First-principles data

With WC, we obtain for monoclinic Ta2Te2Se3S3 in #6 (1 + 1 superlattice) a DOS within ~0.4 eV of E_F of 0.311 states/eV per atom.
With PBEsol, we obtain for CuAl2-type Cr2B an E_form of -0.4 eV atom⁻¹.
With rev-vdW-DF2, we obtain for A15 V3Pd in #223 (remark: doubtful: it includes the strain energy of another functional's geometry) an E_form of -0.1 eV atom⁻¹.
With LDA, we obtain for LiSeAsS in Pm a mean atomic volume of 19 Å^3/atom.
With HISS+SOC, we obtain for trigonal VMo2 in #164 a theoretical band-gap energy of 0.0 eV.
With PBEsol, we obtain for CuAl2Ru2 in P2/c (2 + 2 superlattice) a mean atomic volume of 13 Å^3/atom.
Calculations on V6GaIr in Pm-3 (1 + 1 superlattice) with OFR2 yield a DOS within ~0.4 eV of E_F of 0.926 states/eV per atom.
Calculations on orthorhombic Au3InBiSb in #67 (2 + 2 superlattice) with HSE06 yield a DOS within ~0.4 eV of E_F of 0.396 states/eV per atom.
Calculations on tetragonal MgHgS2 in #122 with PBEsol yield an E_form of -0.8 eV atom⁻¹.
With PBEsol, we obtain for monoclinic V2CoIrNi2Si6 in #7 (2 + 2 superlattice) (remark: doubtful: the gap is so narrow that the bands may be inverted) a m_e* of 2.90 m0.
Calculations on hexagonal TiMoMgC in #186 with PBEsol yield an E_form of -0.3 eV atom⁻¹.
Calculations on tetragonal TaNbPd in #127 (1 + 1 superlattice) with LDA yield a DOS within ~0.4 eV of E_F of 0.922 states/eV per atom.
Calculations on tetragonal MgZnSe2 in #113 (2 + 2 superlattice) with HSE06 yield a theoretical density of 3.978 g/cc, an avg. NN distance r_NN of 2.475 Å, an a-axis length of 7.046 Å, a c-axis length of 8.330 Å, a mean interatomic distance between magnesium and its 4 nearest neighbouring atoms of 2.570 Å and a mean interatomic distance between zinc and its 4 nearest neighbouring atoms of 2.478 Å.
With EAM (force field), we obtain for Ag4PtAu in P-3m1 (1 + 1 superlattice) an elastic stiffness coefficient c44 of 29.49 GPa, a Hill-averaged Poisson ratio of 0.365, a polycrystalline longitudinal elastic wave velocity v_l of 3.576 km/s, an isotropic aggregate V_S of 1.646 km/s and a Debye temperature Θ_D from the average sound velocity of 217.7 K.
With HSE06, we obtain for rutile-type ZrO2 in P42/mnm a theoretical density of 5.340 g/cc, an avg. NN distance r_NN of 2.101 Å, an a-axis length of 4.857 Å, a c-axis length of 3.249 Å and a mean interatomic distance between zirconium and its 6 nearest neighbouring atoms of 2.101 Å. Experiment gives ZrO2 (phase not stated) a density of 5.73 g/cm³ (298 K).
Calculations on Pt3Cu2 in R-3m with PBEsol yield an elastic stiffness coefficient c33 of 348.5 GPa, an elastic stiffness coefficient c44 of 51.05 GPa, a highest phonon frequency at q = 0 for the cell used in the calculation of 260.1 cm-1, a Hill-averaged Poisson ratio of 0.349, a polycrystalline longitudinal elastic wave velocity v_l of 4.478 km/s and an isotropic aggregate V_S of 2.156 km/s.